{"formula": "sapphire (aluminum(III) oxide)", "case": "defect pair of C substituting for O and N substituting for O, charge +2, spin 1/2, about C1 symmetry, nucleus: Al with 5 O at 1.82 to 2.01 Å and 1 N at 2.25 Å, 3.17 Å from the atom with the most spin", "xc": "DD-PBE0 on HSE06 geometries", "²⁷Al C_Q [MHz]": 4.45, "spin-up minus spin-down electron count in the atom's Voronoi cell [electrons]": 0.015}
{"formula": "wurtzite aluminium nitride", "case": "Al antisite on the N site, charge +3, spin 1/2, about C1 symmetry, nucleus: Al with 4 N at 1.84 to 1.90 Å, 4.57 Å from the atom with the most spin", "xc": "HSE06 hybrid DFT", "remark": "this charge is never the stable one", "²⁷Al C_Q [MHz]": -5.38, "electric field gradient asymmetry parameter": 0.34, "spin-up minus spin-down electron count in the atom's Voronoi cell [electrons]": 0.008, "s-orbital spin population in the atom's PAW sphere [electrons]": 0.002, "p-orbital spin population in the atom's PAW sphere [electrons]": 0.003, "d-orbital spin population in the atom's PAW sphere [electrons]": 0.002}
{"formula": "monoclinic HfO2", "sg": "P21/c", "case": "Al on Hf's site next to N on O's site, charge -1, spin 1/2, on the O site with 3 Hf at a mean 2.08 Å, about C1 symmetry, nucleus: Al with 5 O at 1.85 to 2.12 Å and 1 N at 1.99 Å, part of the defect, 1.99 Å from the atom with the most spin", "xc": "r²SCAN on HSE06 geometries", "remark": "this charge is never the stable one", "²⁷Al C_Q [MHz]": 4.47, "spin-up minus spin-down electron count in the atom's Voronoi cell [electrons]": -0.006}
{"formula": "α-quartz SiO2", "sg": "P3221", "case": "Al on Si's site next to Ge on Si's site, charge 0, spin 1/2, about C1 symmetry, nucleus: Al with 4 O at 1.69 to 1.84 Å, part of the defect, 1.84 Å from the atom with the most spin", "xc": "PBEsol on HSE06 geometries", "remark": "HSE06, which gave the structure, may spread the hole too far", "²⁷Al C_Q [MHz]": 13.3, "spin-up minus spin-down electron count in the atom's Voronoi cell [electrons]": -0.009}